Computed values

Formula & Symmetry & System & Method & Remark & Result \\
\hline
TaN(001)/m-HfO2(001)/TaN(001) stack & - & Ta atom (bonded to 6 N at 2.17 to 2.38 Å and 1 Ta at 2.82 Å; 4.3 Å into the electrode from the electrode's outer plane) in a stack & r2SCAN & one small model of the interface; the stack has a lower, rebuilt form & ground-state Bader charge of Ta 1.72 e \\
clean, distorted cubic TaN(100) surface & - & surface Ta atom (bonded to H and 5 N; 0.6 Å below the adsorbate-free surface's top heavy atom; one of 4 alike) beside reacted SiH4 (split into SiH2 (on N and Ta) and 2 × H (on Ta)), at a coverage of 0.65/nm² & r²SCAN on r²SCAN+rVV10 geometries & the thin slab distorts; the surface is metastable, as it has a lower form; other products may be lower & ground-state Bader charge of Ta 1.83 e; net Bader charge of the core-ionized tantalum atom, core-hole charge included 1.31 e; difference between the highest and lowest initial-state Ta 4f7/2 shifts of like atoms 0.08 eV \\
one Ta atom on free-standing monolayer 1H-MoS2 with a vacancy of one Mo and three of its S neighbours (cut from the upper face) & - & where it lands from below & r²SCAN+rVV10 & - & net atomic charge of Ta from Bader analysis 1.36 e; Hirshfeld atomic spin moment, Ta 0.07 μB; spin moment of the whole cell (N↑ − N↓) 1 μB; distance of closest approach between Ta and S atoms 2.35 Å; distance of closest approach between Ta and Mo atoms 2.99 Å \\
am-InGaZnO4 with a surface OH concentration of 6.9 per nm² & - & Ta atom (bonded to 5 N, and to O of the surface) of intact adsorbed Ta(NMe2)5, at a coverage of 0.86/nm² & r²SCAN on r²SCAN+rVV10 geometries & one small patch, and a learned potential made the glass; the surface is metastable, as it has a lower form; at best metastable, as a reacted form is lower & ground-state Bader charge of Ta 2.66 e; net Bader charge of the core-ionized tantalum atom, core-hole charge included 2.37 e; increase in the adsorbate's Bader electron population with the core hole (an overestimate of the charge transfer) 0.19 \\
titanium trialuminide & No. 139 & Ta dopant on an Al site (Ta(Al)), lowest-energy inequivalent site & r2SCAN & - & q_Bader(Ta) -0.57 e; Ta magnetic moment 0.0 μB; defect relaxation volume 3.2 Å³; shortest tantalum-titanium distance 2.77 Å; shortest tantalum-aluminum distance 2.87 Å \\
Ta adatom on a free-standing h-BN monolayer with a 21.8° 5-7 grain boundary with N-N bonds & - & landing site for approach from below & r²SCAN+rVV10 & - & net atomic charge of Ta from Bader analysis 0.57 e; Hirshfeld atomic spin moment, Ta 2.60 μB; spin moment of the whole cell (N↑ − N↓) 3 μB; distance of closest approach between Ta and N atoms 2.27 Å; distance of closest approach between Ta and B atoms 2.30 Å \\
dried amorphous SiO2, with strained, exposed Si and 1.4 free OH per nm² & - & Ta atom (in Cl5Ta; bonded to 5 Cl, and to O of the surface) of reacted TaCl5 (inserted into a surface Si-O bond), coverage 0.69 per nm² & r²SCAN on r²SCAN+rVV10 geometries & one small patch, and a learned potential made the glass; the surface is metastable, as it has a lower form; other products may be lower & ground-state Bader charge of Ta 2.60 e; net Bader charge of the core-ionized tantalum atom, core-hole charge included 2.34 e; increase in the adsorbate's Bader electron population with the core hole (an overestimate of the charge transfer) 0.28 \\
TiSi2 & Fddd & Ta migration by the interstitial mechanism, axes a < b < c & r2SCAN & - & Bader charge of Ta in the lowest-energy configuration 0.74 e; magnetic moment of Ta in the lowest-energy state 0.0 μB; relaxation volume Ω_rel of the lowest-energy state 24.7 Å³; minimum Ta-Si distance in the ground state 2.55 Å; minimum Ta-Ti distance in the ground state 2.56 Å \\